Computed values

According to r2SCAN meta-GGA, an O atom (bonded to 3 Ga; 2.70 Å from the defect) at an O vacancy holding one H (charge -1; as H on metal; the missing O was bonded to 3 Ga; nearest metals Ga at 1.9 Å, Ga at 2.1 Å, Ga at 2.2 Å, Ga at 3.2 Å and Ga at 3.3 Å) in amorphous In-Ga oxide (In:Ga = 1:5) (remark: such values missed their lab check; a learned potential made the glass; metals trap two of the electrons, and in HSE06 such forms are almost never as stable as charge +1) has a ¹⁷O quadrupole coupling constant (C_Q) of 5.18 MHz and an electric field gradient asymmetry parameter of 0.42.
At the ωB97M-V//ωB97X-D3(BJ) level, the gas-phase proton-transfer reaction Al(CH3)2Cl + CH3SH → Al(CH3S)(CH3)Cl + CH4 shows an Eckart tunneling coefficient of the highest-lying transition state at 100 °C of 2.7, an Eckart tunneling coefficient of the highest-lying transition state at 200 °C of 1.8, an Eckart tunneling coefficient of the highest-lying transition state at 300 °C of 1.5 and an Eckart tunneling coefficient of the highest-lying transition state at 400 °C of 1.4.